First-principles data

InGaZnO4 (amorphous, low density, 5.53 g/cm³), O atom (neighbours Ga at 1.85 Å (which has 4 O), Ga at 1.87 Å (4 O), Zn at 1.96 Å (4 O)), defect-free, quenched sample 4, 1 eV broadening, energy scale calibrated to ZnO's measured peak | r2SCAN with a full core hole (remark: not checked against measurements; a learned potential made the glass) | cross section at the 1st of 2 maxima in the O K-edge NEXAFS spectrum: 1.09 Mb | cross section at the 2nd of 2 maxima in the O K-edge NEXAFS: 0.58 Mb